First-principles data

Formula, Space group, System, Theory, Remark, Result
CoSi, P213, "B20 structure, in tension along [100], other stresses relaxed", DFT (r2SCAN), -, transverse strain along [010] at 30% tensile strain -3.9 %
"OH-terminated m-HfO₂(1̄11) (terminal OH: 2.3 nm⁻², bridging OH: 2.3 nm⁻²)", -, "C atom (in C10H14IrO4; bonded to H and 2 C; one of 2 alike) of the adsorbed product of the step O-H* + Ir(acac)3 → O-Ir(acac)2* + Hacac, coverage 0.76 per nm²", r²SCAN on r²SCAN+rVV10 geometries, the product may have lower forms, "ground-state Bader charge of C 0.07 e; net Bader charge of the core-ionized carbon atom, core-hole charge included -1.26 e; gain in QTAIM electron population of the adsorbate due to the core hole (exaggerates the charge transfer) 0.15; range of initial-state C 1s core-level shifts among like atoms (max − min) 0.27 eV"
ZB gallium(III) arsenide, -, "Ga vacancy paired with a S-on-As substitution, charge 0, C3v symmetry", PBEsol at r²SCAN's lattice, the ground state's spin is unsure; another spin is lower in r2SCAN, mean S–Ga distance over 3 neighbors of the defect S atom in a 64-site cell with one k-point 2.377 Å
4H-carborundum, -, "F interstitial paired with a Mg-on-Si substitution, 4H polytype, charge -1, on the Si site with 4 C at 1.88 to 1.89 Å, atom: F with 1 C at 1.44 Å and 1 Mg at 1.77 Å, part of the defect", HSE06 ΔSCF on r²SCAN geometries, "such values missed their lab check, which had only other elements", F 1s XPS chemical shift vs. F on the C site (q = +1) -1.34 eV
ordered Hf₀.₅Zr₀.₅O₂, "Pc, monoclinic", "Ti-on-Hf substitution paired with a Mg-on-Hf substitution, polar orthorhombic phase, Hf and Zr in alternate (001) planes, charge -1, spin 1/2, about C1 symmetry, nucleus: Mg with 6 O at 2.08 to 2.34 Å, part of the defect, 2.1 Å from the atom with the most spin", hybrid DFT (HSE06), this charge is never the stable one; the isotropic part lacks core polarization, smallest-magnitude principal value of the ²⁵Mg hyperfine tensor 2.35 MHz; principal value of A(²⁵Mg) with the second-largest magnitude 3.09 MHz; largest-magnitude ²⁵Mg A-tensor eigenvalue 3.12 MHz
CCHC adsorbed on the Rh(111) surface precovered with 6.0 × 10^14 N atoms/cm², -, 1.01 nm² cell, rev-vdW-DF2, the layer has a lower arrangement that the search missed, shortest C–Rh bond length between adsorbate and surface 1.94 Å; adsorbate C–C bond length 1.44 Å; d(C–H) in the adsorbate 1.09 Å
"ZrO₂(1̄11) (monoclinic, hydroxylated, bridging OH at 4.5 nm⁻²)", -, "Ti atom (bonded to 4 Cl, and to 2 O of the surface) of intact adsorbed TiCl4, coverage 0.75 per nm²", r²SCAN ΔSCF on r²SCAN+rVV10 geometries, "not checked against measurements; a bond of the surface opens; less sure, as electrons probably drifted into a level that the hole pulls down; less sure for a transition metal in a compound", Ti 2p3/2 binding energy shift relative to Ti bonded to 4 Cl in gas-phase TiCl₄ -2.21 eV; final-state term of ΔBE(Ti 2p3/2) vs. gas-phase TiCl₄ (reference Ti bonded to 4 Cl) -1.58 eV
(101)-oriented alpha-cristobalite SiO₂ with 4.9 Q3 Si-OH surface sites per nm², -, "band of the O-C stretch of CH3 bonded to O (one mode per cell) at the reacting site after the step O-HfCl3* + MeOH → O-HfCl2(OMe)* + HCl (earlier: HfCl4 binds at O-H and loses Cl as HCl), 1.6 nm² cell", rev-vdW-DF2, the product may have lower forms, d_avg of the bonds involved in the stretching mode 1.426 Å
iridium, "Fm3̄m, cubic", "Sn impurity on the (111) surface, unreconstructed, with the B step (close-packed, with a triangular microfacet), on the vicinal (332) surface with terraces 12.5 Å wide, one Sn per 8.1 Å of step, with Sn in place of a top-layer Ir atom at the step's foot", DFT-PBEsol, converged only to about 0.04 eV, work function minus that of the bare surface -0.06 eV
amorphous Na2Si2O5, -, "one H2O molecule, at one cell's lowest site, centred 1.42 Å from the nearest atom of the undisturbed glass, closest contact H to O 1.56 Å", PBE0-D3(BJ) on r²SCAN+rVV10 geometries, "not checked against measurements; a learned potential made the glass; bonds of the glass change; for the intact gas, which may also react with the glass", "solution energy E_sol (gas-phase reference, negative = bound) -1.33 eV"
amorphous Ga-Zn oxide (Ga:Zn = 2:1), -, "Ga atom (neighbours O at 1.89, 1.91, 1.94 and 2.01 Å; H at 1.64 Å; nearest metal Zn at 2.91 Å; 1.64 Å from the defect) at an O vacancy holding one H (charge -1; as H on metal; the missing O was bonded to 3 Ga; nearest metals Ga at 1.5 Å, Ga at 2.0 Å, Zn at 2.7 Å, Ga at 2.8 Å and Zn at 3.4 Å)", DFT (r2SCAN), "not checked against measurements; a learned potential made the glass; metals trap two of the electrons; without the cell's charged background, about 0.2 eV higher per unit of positive charge; with the core hole its sign may differ", initial-state gallium 1s core-electron binding energy minus its mean value in the film without defects -0.10 eV; initial-state ΔBE(Ga 1s) vs. the same atom without the defect 0.09 eV
cobalt monoaluminide, "Pm3̄m, cubic", "Br diffusing interstitially, at the highest saddle for diffusion in three dimensions, Br next to 2 Co and 3 Al, host Al displaced off the lattice sites", DFT (r2SCAN), "run without spin, though r2SCAN would give the crystal moments", shortest Br-Co interatomic distance 2.05 Å; shortest Br-Al interatomic distance 2.11 Å; Br offset from the closest perfect-lattice Al position (a vacancy) 1.39 Å; Br jump distance 1.24 Å
"Cl/Ge(001)-(2×1), Cl-covered everywhere but the reaction site", -, "reaction Br* + H* → HBr(g) (recombinative desorption) at the two atoms of one dimer (Ge-Br and Ge-H), 2.56 nm² cell", HSE06-D3(BJ)//r²SCAN+rVV10, r2SCAN+rVV10 missed its lab check on barriers, activation energy 1.57 eV; ΔE‡_rev (adsorbed products) 0.08 eV; overall kinetic barrier for reaction and desorption (largest cumulative climb between any state and a later one) 2.16 eV
amorphous InGaZnO4 with 6.9 OH per nm², -, "band of the O-H stretch of OH bonded to Ga (one mode per cell) at the reacting site after the step O-H* + SiMe3(NMe2) → O-SiMe3* + HNMe2, 1.2 nm² cell", r²SCAN+rVV10, "not checked against measurements; one small patch, and a learned potential made the glass; the product may have lower forms", surface-normal component of the infrared intensity per cell 2.6 km/mol
amorphous GeO2, -, "reaction Ge-O + NH3 → Ge-NH2 + H-O of one molecule with one Ge-O bond, at one 1.76 Å bond picked as typical, with the attacked Ge bonded to O at 1.76, O at 1.76, O at 1.76 and O at 1.77 Å, and the leaving O to 2 Ge at an angle of 126° to the bond", r²SCAN+rVV10, "barely checked against measurements; a learned potential made the glass; other bonds change too; probably about 0.2 eV too low, to judge by coupled cluster on molecules; the highest of 2 saddles; includes the molecule's move from another atom, where it may react more easily; a higher saddle may lie on the way", energy barrier relative to the most stable pre-reaction complex at the bond 1.93 eV
"bare cubic TaN(100), distorted", -, "surface Ta atom (bonded to 5 N, and to Cl of the adsorbate; 0.6 Å below the adsorbate-free surface's top heavy atom; one of 4 alike) beside reacted SnCl4 (split into Cl2Sn (on Ta) and 2 × Cl (on Ta)), coverage 0.65 per nm²", PBEsol ΔSCF on r²SCAN+rVV10 geometries, "its lab check passed, but had no case like this; the thin slab distorts; the surface is metastable, as it has a lower form; the slab is probably too thin, so it may be 0.4 eV off; other products may be lower", Ta 4f7/2 core-level shift with respect to the substrate line -0.03 eV
Rh2Si, Pnma, "Co2Si-type structure, axes b < a < c, in shear on (010) along [001], other stresses relaxed", DFT (r2SCAN), this method missed its lab check; the functionals may not fail in the same way, ideal shear strength τ_max (first peak of true stress vs. strain) 9.84 GPa; theoretical shear strength normalised by the shear modulus 0.102
hexagonal La2O3, P-3m1, "Hf on La's site next to N on O's site, charge +1, spin 1/2, on the O site with 6 La at a mean 2.73 Å, about C1 symmetry, nucleus: La with 7 O at 2.35 to 2.85 Å, 4.83 Å from the atom with the most spin", hybrid DFT (HSE06), this charge is never the stable one; the isotropic part lacks core polarization, ¹³⁹La A-tensor principal component (smallest in magnitude) 7.87 MHz; intermediate-magnitude principal value of the ¹³⁹La hyperfine tensor 8.09 MHz; eigenvalue of the ¹³⁹La hyperfine interaction tensor with the largest absolute value 12.6 MHz
a bilayer of GaSe-type GaInS2 (S-In-Ga-S from the bottom) on ZrS2 sliding from AbC AbbA to AbC BccB stacking, -, "sites lettered from the bottom, anions in capitals, strained to a common lattice", rev-vdW-DF2, not checked against measurements, "lattice parameter a 3.695 Å; change in the vacuum-to-vacuum electric potential difference, top minus bottom -12.5 mV; switchable 2D polarisation (half the magnitude of the change in vertical dipole per unit area) 0.055 pC/m; peak interlayer shear stress (out of AbC AbbA stacking) 378 MPa"
gaseous Pd(OH)(hfac), -, name: (hexafluoroacetylacetonato)(hydroxo)palladium, B2GP-PLYP-D3(BJ)//ωB97X-D3(BJ), not checked against measurements; spin-contaminated, E(neutral) − E(anion) at the anion's equilibrium geometry 3.68 eV
wurtzite GaN, P63mc, "Fe on Ga's site next to Si on Ga's site, charge +1, spin 5/2, about C1 symmetry, nucleus: Ga with 4 N at 1.95 Å, 3.2 Å from the atom with the most spin", PBEsol on HSE06 geometries, -, nuclear quadrupole coupling constant (NQCC) of gallium-69 -2.18 MHz; net spin within the atom's Voronoi cell 0.015 electrons
titanium disilicide, "Cmcm, orthorhombic", "solute Rh atoms, rich limits set by the pure elements or spontaneous vacancies, ignoring other compounds", optB86b-vdW on r²SCAN geometries, the same calculation in r2SCAN missed its lab check, "activation energy for Ti-vacancy-mediated diffusion at equilibrium under Ti-rich conditions, referenced to the most stable site 10.08 eV; activation energy for Si-vacancy-mediated diffusion at equilibrium under Ti-rich conditions, referenced to the most stable site 1.26 eV; activation energy for Ti-vacancy-mediated diffusion at equilibrium under Si-rich conditions, referenced to the most stable site 5.84 eV; activation energy for Si-vacancy-mediated diffusion at equilibrium under Si-rich conditions, referenced to the most stable site 2.11 eV"
amorphous HfO₂ on an amorphous InGaZn₄O₇ substrate, -, In atom (bonded to 5 O at 2.09 to 2.33 Å; 3.8 Å from the defect's centre; 4.1 Å into the amorphous InGaZn4O7 from the interface) at a Zn vacancy with added H (charge +2; spin moment 1 μB; 2.5 Å into the amorphous InGaZn4O7 from the interface) in a stack, PBEsol ΔSCF on HSE06 geometries, atoms' shifts narrowly missed their lab check; one small model of the interface; includes a wider rearrangement of the stack; atoms move off their sites; the passivant doesn't stay bonded at the defect, "initial-state component of the In 3d CLS vs. the same atom in the defect-free cell -0.15 eV; In 3d ΔBE, final-state part (with defect minus without, same atom) 0.00 eV"
F-43m phase of AlAs with Si-for-As substitution at 6.25% of the As positions (doping level 1.4×10²¹ cm⁻³), -, "periodic array of neutral dopants, at the undoped r2SCAN lattice, no spin-orbit coupling", HSE06 on r²SCAN geometries, not checked against measurements, depth of E_F below the valence-band edge for rigid undoped-host bands with the same hole count 0.238 eV; N(E_F) of the undoped host with rigid bands at the same hole concentration 8.6e+21 per eV per cm³
2H-MoSe₂ (space group P63/mmc) with W replacing 4.17% of the Mo atoms (6.7×10²⁰ cm⁻³), -, "bulk layered crystal, periodic array of neutral dopants, at the undoped r2SCAN+rVV10 lattice, no spin-orbit coupling", LAK on r²SCAN+rVV10 geometries, not checked against measurements, electron–dopant scattering potential (rms matrix element × cell volume) for states 0.63 Å⁻¹ apart and 0.01 eV from the band edge 6 eV Å³
monoclinic HfO2(001) on amorphous SiO2, -, O atom (bonded to 3 Hf at 2.02 to 2.09 Å; 2.5 Å from the defect's centre; 3.3 Å into the monoclinic HfO2 from the interface) at an O vacancy (charge -2; 2.5 Å into the monoclinic HfO2 from the interface) in a stack, HSE06 ΔSCF, atoms' shifts narrowly missed their lab check; one small model of the interface, O 1s core-level shift relative to the mean binding energy inside the defect-free monoclinic HfO₂ -0.97 eV
V_O near the SiO₂/Al₀.₂₅Ga₀.₇₅N interface on the polar faces of Al₀.₂₅Ga₀.₇₅N, -, "5.6 Å into the amorphous SiO2 from interface 1, the metal face, (0001), of Al0.25Ga0.75N against SiO2, at a site bonded to 2 Si", hybrid DFT (HSE06), one site in one model; not converged with the cell's size; this method missed its lab check; includes rebonding, ΔQ (+1/0) 20.1 amu^½ Å
amorphous In-Ga-O with In:Ga = 1:5, -, "O atom (bonded to 3 Ga; 2.82 Å from the defect) at an O vacancy with one H 2.2 Å away (charge -1; as H on metal; the missing O was bonded to 3 Ga; the metals nearest to the vacant site are Ga at 1.5 Å, Ga at 1.6 Å, Ga at 2.2 Å, In at 3.2 Å and Ga at 3.4 Å)", DFT (r2SCAN), "such values missed their lab check; a learned potential made the glass; metals trap two of the electrons, and in HSE06 such forms are almost never as stable as charge +1", NQCC C_Q for ¹⁷O 4.97 MHz; η_Q 0.24
O at an interstitial site near the interface between (112̄0)-oriented 4H-SiC and its SiO₂ overlayer, -, "1.1 Å into the 4H-SiC from interface 2, bonded to 2 Si at charge 0, bonded to 2 Si at charge -2", HISS, one site in one model; its rebonding leaves an atom further out short of a bond; the defect moves or rebonds away from this site; its depth differs with its charge; the same calculation in HSE06 missed its lab check, "E_t − E_v (0/-1), 4H-SiC 1.89 eV"
bilayer of GaSe-type In2SSe (S-In-In-Se from the bottom) in AbbA CbbC stacking, -, "sites lettered from the bottom, anions in capitals", rev-vdW-DF2, not checked against measurements; sensitive to the choice of valence shells, energy relative to AbbA BaaB stacking -6.37 meV per unit cell; interlayer gap Δz between the interfacial atomic planes 2.922 Å
the reaction Al(CH3)2Cl* → Al(CH3)2* + Cl* on Al/Sc-terminated Al3Sc(111) precovered with 8.6 CH3 per nm², -, 1.16 nm² cell, harmonic transition-state theory on rev-vdW-DF2, "this method missed its lab check on clean surfaces' barriers; may be too fast, as any rise to the separated fragments isn't counted", "decadic logarithm of the forward rate coefficient in s⁻¹ at 200 °C -2.6; decadic logarithm of the forward rate coefficient in s⁻¹ at 300 °C -0.1; decadic logarithm of the forward rate coefficient in s⁻¹ at 400 °C 1.7; log10(reaction probability per collision from the gas) at 300 °C, site blocking by the layer ignored -12.2"
gaseous Rh(OH), -, name: hydroxorhodium, binary-encounter-Bethe (BEB) theory on G0W0 levels//ωB97X-D3(BJ), not checked against measurements, total ionisation cross section σ_ion for 70 eV electrons 9.89 Å²; total ionisation cross section σ_ion for 100 eV electrons 9.73 Å²; total ionisation cross section σ_ion for 200 eV electrons 8.01 Å²; total ionisation cross section σ_ion for 500 eV electrons 4.88 Å²; total ionisation cross section σ_ion for 1000 eV electrons 3.00 Å²